{"compound": "Na₂Mg₂NiGa₄Al₁₈Ti₂O₄₁", "space_group": "R3m", "method": "r²SCAN", "cell volume per atom [Å³ per atom]": 10.0}
{"compound": "Be₂Al₃As₃Te₂", "space_group": "R3m", "method": "r²SCAN", "net magnetic moment μ [μ_B/atom]": 0.00}
{"compound": "tin(IV) iodate", "space_group": "P-1", "method": "r²SCAN+rVV10", "formation energy [eV atom⁻¹]": -0.58}
{"compound": "Nb3MoBS4", "space_group": "I4/mcm", "system": "(210) surface", "method": "r²SCAN", "specific surface energy [J/m^2]": 0.01}
{"compound": "KBa₂Pt₈", "space_group": "Cm", "system": "nonmagnetic calculation", "method": "r²SCAN", "formation energy [eV atom⁻¹]": -0.56}
{"compound": "CdZnSeS", "space_group": "Pna2₁", "method": "r²SCAN", "formation energy [eV atom⁻¹]": -0.85}
{"compound": "KTh₂(AsO₄)₃", "space_group": "C2/c", "method": "r²SCAN", "formation energy [eV atom⁻¹]": -2.45}
{"compound": "zinc metavanadate", "space_group": "C2/m", "method": "r²SCAN", "ion-clamped dielectric constant (r²SCAN)": 4.84}